First-principles data

| Compound | Symmetry | System | Theory | Result | measured |
|---|---|---|---|---|---|
| monoclinic Sn2PtS6 | C2/m | - | HSE06+D3 | lattice constant a 13.37 Å; lattice constant b 3.608 Å; lattice constant c 8.488 Å; density 5.252 g/cm³; mean distance to the nearest neighbour 2.449 Å; β of the conventional cell 105.2 ° | - |
| trigonal Hf2PtS6 | P-3m1 | - | r2SCAN+D3(BJ) | lattice constant a 3.596 Å; lattice constant c 16.98 Å | - |
| tetragonal Pt3In | I4/mmm | - | r2SCAN | lattice constant a 4.083 Å; lattice constant c 7.827 Å; density 17.82 g/cm³; mean distance to the nearest neighbour 2.828 Å; shortest distance between two atoms 2.828 Å | Pt3In (yixunite, Pm-3m): density = 18.33 g/cm³ |
| rhombohedral perovskite LaNiO3 | - | Y_La defect, 1 in every 8 substituted | r2SCAN | lattice constant a 5.454 Å; lattice constant c 13.00 Å; mean distance from the doped site to its 9 nearest neighbours 2.529 Å; change in volume per atom -0.889 % | - |
| triclinic In4Ga3As3Sb4 | P1 | P_As defect (next to 4 In), 1 in every 6 substituted | r2SCAN | lattice constant a 4.362 Å; lattice constant b 9.763 Å; lattice constant c 10.66 Å; mean distance from the doped site to its 4 nearest neighbours 2.583 Å; change in volume per atom -0.750 % | - |
| tetragonal Th2NBiO | I-4m2 | S_N defect, 1 in every 5 substituted | r2SCAN | lattice constant a 4.131 Å; lattice constant c 13.10 Å; mean distance from the doped site to its 4 nearest neighbours 2.688 Å; change in volume per atom 2.883 % | - |
| tetragonal LaIrRhAs2 | P4/nmm | - | r2SCAN | lattice constant a 4.358 Å; lattice constant c 9.867 Å; density 10.35 g/cm³; mean distance to the nearest neighbour 2.638 Å; shortest distance between two atoms 2.456 Å | - |
| spinel CdIn2O4 | - | Mg_In defect, x_Mg = 6.25% | r2SCAN | lattice constant a 9.175 Å; mean distance from the doped site to its 6 nearest neighbours 2.130 Å; change in volume per atom -0.839 % | - |
| HfNi2Cu | I4/mmm | - | r2SCAN | lattice constant a 3.786 Å; lattice constant c 7.275 Å | - |
| triclinic K2HZnSbS4 | P-1 | Sr_K defect (9-fold site), 1 in every 8 substituted | r2SCAN | lattice constant a 7.092 Å; lattice constant b 7.245 Å; lattice constant c 8.660 Å; mean distance from the doped site to its 9 nearest neighbours 3.267 Å; change in volume per atom -2.500 % | - |
| tetragonal PtPd9Zn2 | P4/mmm | - | r2SCAN | lattice constant a 3.877 Å; lattice constant c 11.71 Å | - |
| trigonal Ta2WMoS8 | P3m1 | - | r2SCAN+D3(BJ) | lattice constant a 3.245 Å; lattice constant c 24.58 Å | - |